First-principles data

Task: estimate the GGA-PBEsol result for Zn₇Se₄S₂Te in Cm, No. 8 (remark: doubtful).
Answer: static relative permittivity 10.3

Task: estimate the GGA-PBEsol result for InTlCl₃ in R3, No. 146 (-0.75% equibiaxial strain in (0001)).
Answer: static relative permittivity 13.7

Q: What does r²SCAN give for BaCsN₃O₆ in R3, No. 146?
A: The static relative permittivity is 6.1.

Q: What does r²SCAN give for AgYSr₂Se₄ in P2/m, No. 10 (at 4 GPa)?
A: The static relative permittivity is 14.1.

Task: estimate the r²SCAN result for BiSrAsO₆ in P312, No. 149.
Answer: static relative permittivity 11.0

Task: estimate the r²SCAN result for La₄Ba₃S₉ in R3, No. 146.
Answer: static relative permittivity 14.2

Q: What does r²SCAN give for AgCsF₆ in R3̄m, No. 166 (at 1.5 GPa)?
A: The static relative permittivity is 4.2.

Q: What does r²SCAN give for TlKSe₂ in I4/mcm, No. 140?
A: The static relative permittivity is 11.8.